Calculated properties

* In8As7Sb (#115), +3.6% equibiaxial strain in (001), other strain components zero: HSE06 (remark: doubtful: the k-mesh, or the interpolation on it, may be too coarse) total energy per atom referenced to zero strain 27.09 meV/atom, mean in-plane stress σ∥ (positive = tensile) 3.649 GPa
* Cd5S4Se (#160), -1% biaxial strain parallel to (0001): PET-OMAD-S (machine-learned potential) total energy per atom referenced to zero strain 1.543 meV/atom, mean in-plane stress σ∥ (positive = tensile) -0.963 GPa
* Ti2ZrAl4O12 (#148), under uniaxial strain of +1.5% in the [11-20] direction: rigid-ion Morse (force field) total energy per atom referenced to zero strain 2.063 meV/atom, uniaxial stress σ (positive in tension) 4.527 GPa
* Ga4In3P4As3 (#160), -1.5% biaxial strain parallel to (0001): r2SCAN total energy per atom referenced to zero strain 5.459 meV/atom, mean in-plane stress σ∥ (positive = tensile) -2.456 GPa
* MoNb2Te6 (#12), +1% biaxial strain parallel to (100): r²SCAN+D3(BJ) total energy per atom referenced to zero strain 1.113 meV/atom, mean in-plane stress σ∥ (positive = tensile) 0.772 GPa
* CoMn (#221), under uniaxial strain of +1.5% in the [001] direction: MACE-MPA-0 (machine-learned potential) total energy per atom referenced to zero strain 1.438 meV/atom, uniaxial stress σ (positive in tension) 2.516 GPa
* tetragonal TiCaO3 (#140), -4.5% biaxial strain parallel to (001): PBEsol total energy per atom referenced to zero strain 51.13 meV/atom, mean in-plane stress σ∥ (positive = tensile) -17.64 GPa
* Sr (#229), +1.5% biaxial strain parallel to (111): PET-OMAD-S (machine-learned potential) total energy per atom referenced to zero strain 2.444 meV/atom, mean in-plane stress σ∥ (positive = tensile) 0.498 GPa
* SiO2 (#182), ε = -3% along [1-100], all other strain components zero: Vashishta (force field) total energy per atom referenced to zero strain 0.586 meV/atom, uniaxial stress σ (positive in tension) -1.774 GPa
* AuPtRh2Mg4 (#166), -1% biaxial strain parallel to (0001): PET-OMAD-S (machine-learned potential) total energy per atom referenced to zero strain 2.470 meV/atom, mean in-plane stress σ∥ (positive = tensile) -2.650 GPa
* SnHf4S4Se6 (#156), under uniaxial strain of +2% in the [1-100] direction: r²SCAN+rVV10 total energy per atom referenced to zero strain 3.660 meV/atom, uniaxial stress σ (positive in tension) 2.468 GPa
* Mn6BGe2 (P-62m), +1.5% uniaxial strain along [11-20]: SevenNet-l3i5 (machine-learned potential) total energy per atom referenced to zero strain 0.741 meV/atom, uniaxial stress σ (positive in tension) 1.341 GPa
* WMn2B4 (Immm), +4.5% biaxial strain in the (010) plane, other dimensions held: MACE-MPA-0 (machine-learned potential) total energy per atom referenced to zero strain 65.13 meV/atom, mean in-plane stress σ∥ (positive = tensile) 25.23 GPa
* Zn2In2GaGe (P1), +1.6% biaxial strain in the (001) plane, other dimensions held: PET-MAD-S 1.6 (machine-learned potential) (remark: doubtful) total energy per atom referenced to zero strain 3.615 meV/atom, mean in-plane stress σ∥ (positive = tensile) 1.723 GPa
* Ni4Co (#166), under uniaxial strain of +1.2% in the [0001] direction: SevenNet-l3i5 (machine-learned potential) total energy per atom referenced to zero strain 1.650 meV/atom, uniaxial stress σ (positive in tension) 4.077 GPa
* Cr6FeCoB4 (Amm2), +1.6% biaxial strain in the (001) plane: PET-OMat-S (machine-learned potential) total energy per atom referenced to zero strain 7.212 meV/atom, mean in-plane stress σ∥ (positive = tensile) 7.632 GPa